Calculated properties

crystal & symmetry & system & method & remark & result \\
\hline
tetragonal YLuNi$_{2}$Sb$_{2}$ & P$\bar{4}$m2 & 1 + 1 superlattice & PBEsol & doubtful: the gap is so narrow that the bands may be inverted & effective mass of electrons 0.72 mₑ \\
trigonal Ag$_{2}$TiF$_{6}$ & P$\bar{3}$1m & - & HSE06 & - & formation enthalpy -2.54 eV/atom \\